Simulation summary

Task: estimate the LDA result for FeCo2Pt [Pmm2] (+0.8% uniaxial strain along [010]).
Answer: DOS near EF (about ±0.2 eV) 0.993 states/eV per atom, spin polarisation of the electronic states near the Fermi level -45.23 % and maximum local spin moment 2.616 Bohr magnetons

Q: What does LDA give for a sheet of HfTaTe4 (+1% biaxial strain in its plane)?
A: The DOS near EF (about ±0.2 eV) is 0.511 states/eV per atom.